K2SnTe2 (Immm) by r2SCAN+rVV10 → formation energy -0.72 eV/atom
CaB6N6Cl2 (P3), wavelength: 1064 by crystal optics for second-harmonic generation (r2SCAN+rVV10's bands, shifted to HSE06's gap) → walk-off of the best phase-matched direction at 1064 nm 7.3 degrees, birefringence at 1064 nm 0.308, shortest phase-matched harmonic 262 nm
Hg2P3Cl (C2/c) by r²SCAN → electronic permittivity 10.01
zircon scandium vanadate by r²SCAN → density 3.78 g/cm³, energy above competing phases -55 meV/atom, cohesive energy 6.48 eV/atom; vs experiment: density 3600 kg/m³
Zn2H3(BF4) (Pmn21) by r2SCAN+rVV10 → net magnetic moment 0.00 μB/atom
AgS2 (Pnnm) by r2SCAN, from the optical spectrum → plasma energy of the free electrons 4.80 eV
arsenopyrite-type RuSbTe, temperature: 300 by Boltzmann equation in PET-OMat, on a structure that the potential relaxed and DFT didn't → mean lattice thermal conductivity at 300 K by the Boltzmann equation in a learned potential 16.29 W/(m K), lattice thermal conductivity in its best direction at 300 K by the Boltzmann equation in a learned potential 17.00 W/(m K), lattice thermal conductivity in its worst direction at 300 K by the Boltzmann equation in a learned potential 15.67 W/(m K), ratio of the best direction's lattice thermal conductivity to the worst's at 300 K by the Boltzmann equation in a learned potential 1.08, mean lattice thermal conductivity with one isotope of each element at 300 K by the Boltzmann equation in a learned potential 17.15 W/(m K), mean width of the phonons, as a share of their frequency, at 300 K by the Boltzmann equation in a learned potential 0.3 %
ZnSc2S4 thiospinel by HSE → net magnetic moment 0.00 μB/atom